Task: estimate the r²SCAN ΔSCF on r²SCAN+rVV10 geometries result for a surface O atom (bonded to 2 Hf, and to Si of the adsorbate; 0.3 Å above the adsorbate-free surface's top heavy atom) beside reacted SiCl4 (split into Cl3Si (on Hf and O) and Cl (on Hf)) on bare monoclinic HfO2(001) (coverage 0.95 per nm²) (remark: its lab check passed, but had no case like this; the surface is metastable, as it has a lower form; includes a rearrangement of the slab; other products may be lower).
Answer: O 1s binding energy (referenced to the vacuum level of the adsorbate-free surface, calibrated to one measured line) 537.35 eV, O 1s CLS relative to the substrate component 1.31 eV, O 1s core-level shift excluding final-state screening, relative to the same line of the substrate 0.64 eV and final-state contribution to the O 1s core-level shift relative to the substrate peak 0.67 eV